First-principles data

With r²SCAN+D3(BJ), we obtain for B2 AlRh (No. 221) (+2% uniaxial strain parallel to [110]) a volume of 13.1 Å3/atom. With DFT-PBEsol, we obtain for ZrTiCu4In2 (P4/mmm) a lowest zone-centre optic mode frequency (negative when imaginary) of 53.81 cm-1, a 300 K lattice-scattering resistivity in the basal plane of 19.51 μΩ·cm, a c-axis resistivity due to electron-phonon scattering at 300 K of 18.55 μΩ·cm, a total EPC strength λ of 0.297 and an electron mean free path at 300 K of 7.009 nm. Calculations on In2Ga3P2Bi3 (No. 160) with DFT-PBEsol yield a DOS within ~0.2 eV of EF of 0.113 states/eV per atom, a Voigt–Reuss–Hill shear modulus of 20.31 GPa, an E_VRH of 53.37 GPa, a C11 of 75.90 GPa, a C12 of 35.64 GPa and a C13 of 29.38 GPa. Calculations on In2TaAsO8 (Cmmm) with HISS yield a volume of 11.4 Å3/atom.